Relaxed structures from a DFT study of these cases:
- tetrakis(dimethylamido)hafnium adsorbed on chlorinated monoclinic HfO2(-111), with 2.3 terminal Cl and 6.9 bridging Cl per nm²
- the reaction Cl* + Hf(NMe2)4 → NMe2* + HfCl(NMe2)3 (Hf(NMe2)4 = tetrakis(dimethylamido)hafnium) on chlorinated monoclinic HfO2(-111), with 2.3 terminal Cl and 6.9 bridging Cl per nm²

They can include metastable forms and reference structures, such as a clean host or a free molecule. Learned potentials proposed many of the starting structures, and made any amorphous part.

A slab (C2Cl23H6Hf36NO60), relaxed in r2SCAN+rVV10 with the first 42 atoms held:
128
Lattice="11.8704 0 0 -4.9449 11.0328 0 0 0 32.5" pbc="T T F"
Cl 4.511 2.11 6
Cl -1.092 5.788 6.001
Cl 5.171 9.465 6
Cl -0.351 2.509 6.469
Cl 5.913 6.187 6.468
Cl 0.31 9.863 6.469
Cl 7.944 3.608 6.684
Cl 2.34 7.286 6.684
Cl -3.265 10.963 6.684
Cl 7.888 0.628 6.99
Cl 2.283 4.305 6.99
Cl -3.322 7.982 6.99
O 10.39 0.469 8.192
Hf 9.594 2.335 8.177
O 4.785 4.146 8.191
Hf 3.989 6.012 8.177
O -0.821 7.824 8.192
Hf -1.616 9.69 8.177
Hf 3.752 2.41 8.281
Hf -1.853 6.087 8.281
Hf 4.413 9.765 8.281
O 4.139 0.48 8.472
O -1.466 4.158 8.473
O 4.799 7.835 8.473
Hf 6.124 0.074 8.667
Hf 0.519 3.752 8.666
Hf 6.784 7.429 8.666
O 1.78 2.051 8.759
O 8.045 5.729 8.76
O 2.44 9.406 8.759
Hf 0.452 0.42 8.874
Hf 6.717 4.098 8.874
Hf 1.112 7.775 8.874
O 5.896 2.092 9.122
O 0.29 5.77 9.121
O 6.556 9.447 9.121
O -0.585 2.196 9.509
O 5.681 5.873 9.509
O 0.076 9.551 9.509
O 8.383 2.891 9.671
O 2.777 6.569 9.671
O -2.828 10.246 9.671
O 3.764 2.919 10.387
O -1.849 6.604 10.391
O 4.421 10.276 10.388
O 6.624 0.195 10.75
O 1.021 3.863 10.75
O 7.282 7.544 10.75
O 0.228 0.285 10.986
O 6.497 3.969 10.984
O 0.889 7.646 10.986
Hf 5.441 2.032 11.282
Hf -0.178 5.714 11.3
Hf 6.103 9.383 11.281
O 4.191 0.41 11.449
O -1.416 4.08 11.438
O 4.849 7.767 11.453
Hf -0.273 2.316 11.621
Hf 5.998 5.997 11.62
Hf 0.385 9.67 11.621
Hf 8.529 3.482 11.665
Hf 2.923 7.155 11.659
Hf -2.682 10.828 11.664
O 9.671 1.695 11.834
O 4.067 5.368 11.824
O -1.535 9.049 11.838
Hf 8.432 0.064 11.978
Hf 2.824 3.738 11.973
Hf -2.749 7.399 12.014
O 1.75 1.815 12.293
O 8.019 5.498 12.303
O 2.41 9.179 12.293
O 7.244 1.922 12.516
O 1.635 5.589 12.512
O -3.969 9.257 12.516
O 4.496 2.831 12.885
O -1.116 6.49 12.892
O 5.154 10.198 12.883
O -0.131 2.911 13.645
O 6.138 6.585 13.639
O 0.518 10.246 13.647
O 3.223 7.268 13.745
O 8.861 3.617 13.765
O -2.372 10.942 13.754
O 7.964 0.011 14.139
O 2.373 3.668 14.126
O -3.255 7.353 14.196
Hf 1.534 1.682 14.404
Hf 7.821 5.369 14.417
Hf 2.195 9.037 14.403
O 0.198 0.057 14.502
O 6.472 3.745 14.499
Hf 7.725 2.036 14.567
Hf 2.118 5.693 14.55
O 0.864 7.404 14.569
Hf -3.496 9.38 14.553
O 9.705 1.633 14.81
O 4.099 5.297 14.792
O -1.53 8.978 14.854
Hf 4.489 3.366 14.98
Hf 5.144 10.734 14.984
O 3.437 1.623 15.139
Hf -1.364 3.458 15.143
Hf 4.893 7.125 15.114
O 4.107 8.991 15.104
Hf -0.713 10.794 15.142
O -2.168 5.332 15.242
Hf -1.069 7.065 15.201
Cl 0.454 5.016 16.246
Cl 5.968 1.498 16.253
Cl 6.613 8.828 16.255
Cl 0.269 2.093 16.608
Cl 6.498 5.809 16.604
Cl 1.029 9.589 16.597
Cl 8.582 3.232 16.833
Cl 3.015 6.927 16.82
H -3.247 7.277 16.852
Cl -2.607 10.569 16.865
N -1.175 7.278 17.217
Cl 3.756 3.662 17.281
Cl 4.417 11.006 17.286
C -2.542 7.214 17.683
H 0.766 7.23 18.032
H -2.756 6.267 18.201
C -0.273 7.234 18.346
H -2.785 8.045 18.358
H -0.45 6.332 18.952
H -0.422 8.103 19.001
